Computed values

formula & space group & functional & maximum phonon frequency [cm⁻¹] & frequency of the highest longitudinal optical (LO) mode at the Γ point [cm⁻¹] & DOS-weighted average phonon frequency ω_av [cm⁻¹] & Debye temperature from the mean phonon frequency [K] & largest gap in the phonon spectrum [cm⁻¹] & zero-point vibrational energy [meV atom⁻¹] \\
\hline
brannerite-type MgV2O6 & C2/m, no. 12 & r2SCAN & 1014 & 1014 & 416 & 798 & 0 & 77.4 \\